First-principles data

Compound; System; Method; Remark; Result
amorphous SiO₂ surface with an OH density of 4.1 nm⁻² and chemisorbed O-Co(C₅H₅)* formed when cobaltocene reacts at O-H* and releases CpH; reaction Co(C5H5)* + H2 → CoH* + CpH, in-plane cell area 1.45 nm², pressure of the gas 10 Pa; transition-state theory on HSE06-D3(BJ)//r2SCAN+rVV10; "not checked against measurements; a spin crossing wasn't calculated; one patch of a glass that a learned potential made; the precursor's own reaction is doubtful; the product can fall back, so it assumes a further step that takes 1 s; the slab has a lower form"; "log10 of the net rate per site in s⁻¹, ignoring competing reactions (150 °C) -15.2; log10 of the net rate per site in s⁻¹, ignoring competing reactions (250 °C) -10.9; log10 of the net rate per site in s⁻¹, ignoring competing reactions (350 °C) -8.0; log10 of the net rate per site in s⁻¹, ignoring competing reactions (450 °C) -6.1"
TiN (100), bare; "bis(ethylcyclopentadienyl)ruthenium adsorbed on a full inhibitor layer of iodoethane (bound by EtI → C2H5* + I*; 1.7 per nm²), less one molecule per cell,, in-plane cell area 1.78 nm², pressure of the gas 10 Pa"; transition-state theory on optB88-vdW//r2SCAN+rVV10; "not checked against measurements; with estimated vibrations"; log10 of the equilibrium fractional coverage by the intact molecule, ignoring reactions (250 °C) -0.1
monoclinic ZrO₂(-111), hydroxylated (4.5 bridging OH per nm²); "reaction [C2H5O]* + MoCl5 → Cl* + [C2H5O]MoCl4 at a full inhibitor layer of ethanol (bound by EtOH + OH* → C2H5O* + H2O; 4.5 per nm²), less one molecule per cell,, 1.33 nm² supercell"; r2SCAN+rVV10; "not checked against measurements; in the adsorbed product the ligand only bridges to the surface"; reaction energy (from the separated reactants to the adsorbed products) -2.15 eV
OH-terminated amorphous Al₂O₃ (7.2 OH nm⁻²); reaction O-H* + GaCl3 → O-GaCl2* + HCl, in-plane cell area 1.11 nm², pressure of the gas 10 Pa; transition-state theory on HSE06-D3(BJ)//r2SCAN+rVV10; "r2SCAN+rVV10 missed its lab check on sticking probabilities; includes a surface proton's move; one patch of a glass that a learned potential made; other bonds change too; the saddle covers only part of the step; the slab has a lower form"; "log10 of the net rate per site in s⁻¹, ignoring competing reactions (150 °C) -3.1; log10 of the net rate per site in s⁻¹, ignoring competing reactions (250 °C) -0.2; log10 of the net rate per site in s⁻¹, ignoring competing reactions (350 °C) 1.8; log10 of the net rate per site in s⁻¹, ignoring competing reactions (450 °C) 3.2"